First-principles data

At the r2SCAN meta-GGA level, the hafnium copper silicide Hf2CuSi3 (space group Cmcm) shows a density of 8.98 g/cm³, a ΔE vs. competing phases of 7 meV/atom, a cohesive energy of the solid of 5.71 eV per atom and a DOS at EF of 0.22 per eV per atom.

According to r2SCAN+rVV10, Cs2Ag2HgZnAs2 (space group C2/m) has a density of 5.78 g/cm³ and a cohesive energy of the solid of 2.37 eV per atom.